Computed values

Task: estimate the r²SCAN+rVV10 result for a self-trapped electron polaron in Zr2SeS3 (C2/m, #12) (remark: no self-trapped carrier was found).
Answer: trapping energy 0.00 eV